PBE run on ordered Ba0.5Sr0.5HfO3 (space group Fm-3m, cubic) finished: mean atomic volume = 14.5 Å3/atom